Simulation summary

W3Mo3Al2C4 (P-3m1) was studied in SOGGA, where its mean density of states in a window of roughly ±0.4 eV centred on EF equals 0.660 states/eV per atom. Within BEEF-vdW, Mo2Ru2CoIrSi6 (#42) is found to have a mean density of states in a window of roughly ±0.4 eV centred on EF of 0.463 states/eV per atom and an excess enthalpy over a mechanical mixture of Pmm2 MoRuCoSi3 and Pmm2 MoRuIrSi3 of -1.086 meV atom⁻¹. AlB2P3 (#156) (under 10 GPa pressure) was studied in LDA, where its mean density of states in a window of roughly ±0.4 eV centred on EF equals 0.178 states/eV per atom. Within r2SCAN, CaGe (Cmcm) is found to have a mean density of states in a window of roughly ±0.4 eV centred on EF of 0.377 states/eV per atom and a Γ-point frequency of the computational cell's topmost phonon branch of 221.3 cm-1. Within LDA, CuAl (#59) (using the AgAl cell parameters) is found to have a mean density of states in a window of roughly ±0.4 eV centred on EF of 0.342 states/eV per atom. Within LDA, Nb4Rh4Sn3Sb (P-43m) (+1% biaxial strain in the (111) plane, other dimensions held) is found to have a mean density of states in a window of roughly ±0.4 eV centred on EF of 0.909 states/eV per atom. Y6Pd2LiZn3 (#107) (using the Y6Pd2LiAg3 cell parameters) was studied in GAM, where its mean density of states in a window of roughly ±0.4 eV centred on EF equals 0.877 states/eV per atom. Within HSE06, VSn (#65) is found to have a mean density of states in a window of roughly ±0.4 eV centred on EF of 0.475 states/eV per atom. La6Al3Zn2Cd (#65) was studied in PBEsol, where its mean density of states in a window of roughly ±0.4 eV centred on EF equals 0.811 states/eV per atom, its shear modulus (VRH average) equals 24.15 GPa, its Young's modulus (Voigt–Reuss–Hill average) equals 62.59 GPa, its Γ-point frequency of the computational cell's topmost phonon branch equals 226.0 cm-1, its excess enthalpy over a mechanical mixture of P4/mmm La2AlCd and P4/mmm La2AlZn equals 7.588 meV atom⁻¹ and its Poisson's ratio νH in the Hill approximation equals 0.296. SnIn4Te7 (#164) was studied in r2SCAN, where its mean density of states in a window of roughly ±0.4 eV centred on EF equals 0.290 states/eV per atom. Sc2Pb (#194) was studied in PBEsol+SOC, where its mean density of states in a window of roughly ±0.4 eV centred on EF equals 1.328 states/eV per atom. Zr2Co (#140) was studied in HLE17, where its mean density of states in a window of roughly ±0.4 eV centred on EF equals 1.210 states/eV per atom. Within PBEsol, Hf3ZrGe4Sb4 (I4mm) (at 1 GPa) is found to have a mean density of states in a window of roughly ±0.4 eV centred on EF of 0.336 states/eV per atom. TaCoRh (#12) was studied in rev-vdW-DF2, where its mean density of states in a window of roughly ±0.4 eV centred on EF equals 0.744 states/eV per atom. Within rSCAN, VPt3 (#69) is found to have a mean density of states in a window of roughly ±0.4 eV centred on EF of 0.859 states/eV per atom, a spin polarisation near the Fermi level of 37.00 % and a largest local magnetic moment (spin contribution) of 1.277 Bohr magnetons. Experiment gives VPt3 (phase not stated) an ordered moment of 1 μB (for V, 1.7 K, atomically ordered). Within SOGGA, ScTiZr6Cu4 (I4mm) is found to have a mean density of states in a window of roughly ±0.4 eV centred on EF of 0.733 states/eV per atom. Within WC, Ta3Nb2W (Cmmm) is found to have a mean density of states in a window of roughly ±0.4 eV centred on EF of 1.183 states/eV per atom. Within PBEsol, VRh3 (#166) is found to have a mean density of states in a window of roughly ±0.4 eV centred on EF of 0.743 states/eV per atom and a Γ-point frequency of the computational cell's topmost phonon branch of 281.4 cm-1. Within SG4, V2H (#141) is found to have a mean density of states in a window of roughly ±0.4 eV centred on EF of 0.720 states/eV per atom. Within WC, W2TiCuAl8 (#149) is found to have a mean density of states in a window of roughly ±0.4 eV centred on EF of 0.549 states/eV per atom. Within SG4, Sr3MgAg2 (#123) is found to have a mean density of states in a window of roughly ±0.4 eV centred on EF of 0.775 states/eV per atom. TaNb2Co6Cu3 (#71) was studied in LDA, where its mean density of states in a window of roughly ±0.4 eV centred on EF equals 0.577 states/eV per atom. Ca3MgCuAg (#139) was studied in LDA, where its mean density of states in a window of roughly ±0.4 eV centred on EF equals 0.739 states/eV per atom. Within LDA+SOC, RuPtO4 (#65) is found to have a mean density of states in a window of roughly ±0.4 eV centred on EF of 0.547 states/eV per atom. TaVB4 (#191) (1/1 SL) was studied in PBEsol, where its mean density of states in a window of roughly ±0.4 eV centred on EF equals 0.385 states/eV per atom, its directionally averaged bare plasma frequency equals 6.546 eV, its in-plane Drude plasma frequency equals 6.712 eV, its free-carrier plasma energy in the c direction equals 6.202 eV, its product of resistivity and electron mean free path, averaged over directions equals 7.161 10⁻¹⁶ Ω m² and its basal-plane ρλ equals 6.825 10⁻¹⁶ Ω m². Within HSE06, BaSr3Ag4In4 (#6) is found to have a mean density of states in a window of roughly ±0.4 eV centred on EF of 0.470 states/eV per atom. Ca2Ir2Ag (#71) was studied in r2SCAN, where its mean density of states in a window of roughly ±0.4 eV centred on EF equals 0.489 states/eV per atom and its Γ-point frequency of the computational cell's topmost phonon branch equals 235.4 cm-1. Within optB86b-vdW, ZrVN2 (#174) is found to have a mean density of states in a window of roughly ±0.4 eV centred on EF of 0.480 states/eV per atom. Within LDA, ZrCo5 (#216) is found to have a mean density of states in a window of roughly ±0.4 eV centred on EF of 1.470 states/eV per atom, a spin polarisation near the Fermi level of -58.15 % and a largest local magnetic moment (spin contribution) of 1.596 Bohr magnetons. TaRh (#123) was studied in PBEsol, where its mean density of states in a window of roughly ±0.4 eV centred on EF equals 0.764 states/eV per atom. Within rMS-RPBEl, ZrV5C6 (P4/mmm) is found to have a mean density of states in a window of roughly ±0.4 eV centred on EF of 0.540 states/eV per atom. Ti2Co (#140) was studied in vdW-DF3-opt2, where its mean density of states in a window of roughly ±0.4 eV centred on EF equals 1.349 states/eV per atom.